Simulation summary

- K3Pt4Cd4 intermetallic (space group I-43m, cubic): phonons alone in r²SCAN, at 300 K mean free path of electrons at 300 K in r2SCAN 8.2 nm
- Y2Ni3Sn5 intermetallic (space group Cmc21, orthorhombic): phonons alone in r²SCAN, at 300 K mean free path of electrons at 300 K in r2SCAN 6.3 nm
- Sc3SbTe2 (space group P-3m1): phonons alone in r²SCAN, at 300 K mean free path of electrons at 300 K in r2SCAN 3.6 nm
- lutetium copper arsenide (LuCuAs2) (space group P4/nmm, tetragonal): phonons alone in r²SCAN, at 300 K mean free path of electrons at 300 K in r2SCAN 10.5 nm